Computed values

Ca$_6$S$_5$ [C2/m] / PET-MAD-S 1.6+D3(BJ) (machine-learned potential) / lowest zone-centre optic mode frequency (negative when imaginary): 136.5 cm-1
MnNiGe [Pnma] / HSE06 / theoretical band-gap energy: 0.00 eV